Simulation summary

formula	space group	system	functional	remark	aluminum-27 nuclear quadrupole coupling eQV_zz/h [MHz]	net spin within the atom's Voronoi cell [electrons]
α-aluminium oxide	R-3c	Re_{Al} center, charge -1, spin 1/2, about C1 symmetry, nucleus: Al with 6 O at 1.81 to 1.98 Å, 3.47 Å from the atom with the most spin	r²SCAN on HSE06 geometries	-	-4.08	0.003
aluminum nitride	-	Y_{Al}–Ge_{Al} center, charge 0, spin 1/2, about C1 symmetry, nucleus: Al with 4 N at 1.83 to 1.91 Å, 3.19 Å from the atom with the most spin	r²SCAN on HSE06 geometries	this charge is never the stable one	3.27	0.008